First-principles data

| Formula | Case | Functional | Remark | Result |
|---|---|---|---|---|
| H-transfer step from adsorbed CHCCH to the Mo(111) surface, CHCCH* → CHCC* + H* | - | harmonic transition-state theory on r²SCAN+rVV10//rev-vdW-DF2 | the same calculation in rev-vdW-DF2 missed its lab check on barriers | log10 of the forward rate constant in s⁻¹ (200 °C) 8.1; log10 of the forward rate constant in s⁻¹ (300 °C) 9.1; log10 of the forward rate constant in s⁻¹ (400 °C) 9.8; log10 of the backward rate constant in s⁻¹ (300 °C, per site at unit coverages) 4.1 |
| F-transfer step from adsorbed CFCO to the Cu(111) surface, CFCO* → CCO* + F* | - | harmonic transition-state theory on RPBE//rev-vdW-DF2 | - | log10 of the forward rate constant in s⁻¹ (200 °C) 10.7; log10 of the forward rate constant in s⁻¹ (300 °C) 11.2; log10 of the forward rate constant in s⁻¹ (400 °C) 11.6; log10 of the backward rate constant in s⁻¹ (300 °C, per site at unit coverages) -2.0 |
| O₂(ads) → 2 O(ads) on Rh(111) with 6.0 preadsorbed Cl atoms per nm² | 1.01 nm² cell | harmonic transition-state theory on rev-vdW-DF2 | this method missed its lab check on clean surfaces' barriers | log10 of the forward rate constant in s⁻¹ (200 °C) 10.0; log10 of the forward rate constant in s⁻¹ (300 °C) 10.5; log10 of the forward rate constant in s⁻¹ (400 °C) 10.9; log10 of the backward rate constant in s⁻¹ (300 °C, per site at unit coverages) -6.6 |
| PO(ad) → O(ad) + P(ad) on PtSi(011) (Si termination, b < a < c) | - | harmonic transition-state theory on rev-vdW-DF2 | this method missed its lab check on barriers | log10 of the forward rate constant in s⁻¹ (200 °C) 2.5; log10 of the forward rate constant in s⁻¹ (300 °C) 4.4; log10 of the forward rate constant in s⁻¹ (400 °C) 5.7 |
| the reaction Al(N(CH3)2)I2* → Al(N(CH3)2)I* + I* on Al-terminated Al3Ti(110) | - | harmonic transition-state theory on r²SCAN+rVV10//rev-vdW-DF2 | the same calculation in rev-vdW-DF2 missed its lab check on barriers | log10 of the forward rate constant in s⁻¹ (200 °C) 11.7; log10 of the forward rate constant in s⁻¹ (300 °C) 11.8; log10 of the forward rate constant in s⁻¹ (400 °C) 11.9; log10 of the backward rate constant in s⁻¹ (300 °C, per site at unit coverages) 11.4; log10 of the reaction probability per collision from the gas (300 °C) 0.0 |
| reaction SiClOC(CH3)(CHC(CH3)(O))* → acac* + SiCl* on Sc/Si-terminated ScSi(010) (axes c < a < b) | acac: acetylacetonate | harmonic transition-state theory on rev-vdW-DF2 | this method missed its lab check on barriers; the program warned about an electronic state; the path may rise further; only an estimate, as no saddle converged; further bonds break past the saddle | log10 of the forward rate constant in s⁻¹ (200 °C) 12.4; log10 of the forward rate constant in s⁻¹ (300 °C) 12.4; log10 of the forward rate constant in s⁻¹ (400 °C) 12.4 |
| Br loss from SiBr₂I₂* to give SiBrI₂* and Br* on the Si-terminated (10-11) facet of hexagonal-phase MoSi₂ | - | harmonic transition-state theory on optB88-vdW//rev-vdW-DF2 | the same calculation in rev-vdW-DF2 missed its lab check on barriers; the surface itself rearranges | log10 of the forward rate constant in s⁻¹ (200 °C) 8.2; log10 of the forward rate constant in s⁻¹ (300 °C) 9.0; log10 of the forward rate constant in s⁻¹ (400 °C) 9.6; log10 of the backward rate constant in s⁻¹ (300 °C, per site at unit coverages) -1.9; log10 of the reaction probability per collision from the gas (300 °C) -2.0 |
| Mo(NH₃)I* dissociation to Mo(NH₂)I* and H* on the Mo/N termination of β-Mo₂N(001) | - | harmonic transition-state theory on optB88-vdW//rev-vdW-DF2 | the same calculation in rev-vdW-DF2 missed its lab check on barriers | log10 of the forward rate constant in s⁻¹ (200 °C) 5.4; log10 of the forward rate constant in s⁻¹ (300 °C) 6.5; log10 of the forward rate constant in s⁻¹ (400 °C) 7.3 |
| the reaction cyclo[C(CH3)(O)CHCHCHCH]* → (MeCp)* + O* on Ir(211) | - | harmonic transition-state theory on RPBE//rev-vdW-DF2 | - | log10 of the forward rate constant in s⁻¹ (200 °C) -0.5; log10 of the forward rate constant in s⁻¹ (300 °C) 1.9; log10 of the forward rate constant in s⁻¹ (400 °C) 3.6; log10 of the backward rate constant in s⁻¹ (300 °C, per site at unit coverages) -6.8 |
| SiHF₃_ads → SiHF₂_ads + F_ads on silicon-terminated TiSi₂(111) with the C54 structure | - | harmonic transition-state theory on optB88-vdW//rev-vdW-DF2 | the same calculation in rev-vdW-DF2 missed its lab check on barriers; a pose with a barely broken bond is lower; a lower path, on which other bonds change too, may exist | log10 of the forward rate constant in s⁻¹ (200 °C) 0.4; log10 of the forward rate constant in s⁻¹ (300 °C) 2.4; log10 of the forward rate constant in s⁻¹ (400 °C) 3.8 |
| reaction Cu(acac)2* → Cu(acac)* + acac* on Al-terminated θ-CuAl2(001) | acac: acetylacetonate | harmonic transition-state theory on RPBE//rev-vdW-DF2 | a bond is so stretched that an adsorbate may be little more than its pieces; the saddle has no imaginary mode on a rigid slab; the surface itself rearranges; it probably has a faster way to split | log10 of the forward rate constant in s⁻¹ (200 °C) 11.0; log10 of the forward rate constant in s⁻¹ (300 °C) 11.2; log10 of the forward rate constant in s⁻¹ (400 °C) 11.4 |
| reaction Ru(acac)3* + H* → Ru(acac)2* + Hacac* on Ru(0001) precovered with 7.5 H per nm² | 1.59 nm² cell, Hacac: acetylacetone (enol), acac: acetylacetonate | harmonic transition-state theory on RPBE//rev-vdW-DF2 | the barrier may be too low, as DFT didn't follow the whole path; DFT didn't follow the whole path; may be too fast, as any rise to the separated fragments isn't counted | log10 of the forward rate constant in s⁻¹ (200 °C, per site at unit coverages) -4.1; log10 of the forward rate constant in s⁻¹ (300 °C, per site at unit coverages) -1.0; log10 of the forward rate constant in s⁻¹ (400 °C, per site at unit coverages) 1.1 |
| the reaction SiCl3N(C(CH3)(NCH3))(CH3)* → Me-amd* + SiCl3* on Si-terminated CoSi2(111) | Me-amd: N,N'-dimethylacetamidinate | harmonic transition-state theory on r²SCAN+rVV10//rev-vdW-DF2 | the same calculation in rev-vdW-DF2 missed its lab check on barriers; a lower, chelated state may have been missed; only an estimate, as no saddle converged | log10 of the forward rate constant in s⁻¹ (200 °C) 4.9; log10 of the forward rate constant in s⁻¹ (300 °C) 6.7; log10 of the forward rate constant in s⁻¹ (400 °C) 8.0 |
| the reaction SiH* → H* + Si* on Si-terminated TaSi2(10-12) | - | harmonic transition-state theory on optB88-vdW//rev-vdW-DF2 | the same calculation in rev-vdW-DF2 missed its lab check on barriers | log10 of the forward rate constant in s⁻¹ (200 °C) 7.6; log10 of the forward rate constant in s⁻¹ (300 °C) 8.6; log10 of the forward rate constant in s⁻¹ (400 °C) 9.2; log10 of the backward rate constant in s⁻¹ (300 °C, per site at unit coverages) 8.3 |
| decomposition of adsorbed HCN to adsorbed CH and adsorbed N on silicon-terminated HfSi(210) (indexed with b < c < a) | - | harmonic transition-state theory on RPBE//rev-vdW-DF2 | - | log10 of the forward rate constant in s⁻¹ (200 °C) 5.1; log10 of the forward rate constant in s⁻¹ (300 °C) 6.5; log10 of the forward rate constant in s⁻¹ (400 °C) 7.5; log10 of the backward rate constant in s⁻¹ (300 °C, per site at unit coverages) -1.3; log10 of the reaction probability per collision from the gas (300 °C) -2.5 |
| the reaction Al(acac)(CH3)* → Al(acac)* + CH3* on Al-terminated RuAl(100) | acac: acetylacetonate | harmonic transition-state theory on RPBE//rev-vdW-DF2 | - | log10 of the forward rate constant in s⁻¹ (200 °C) -5.6; log10 of the forward rate constant in s⁻¹ (300 °C) -2.4; log10 of the forward rate constant in s⁻¹ (400 °C) -0.1; log10 of the backward rate constant in s⁻¹ (300 °C, per site at unit coverages) 3.3 |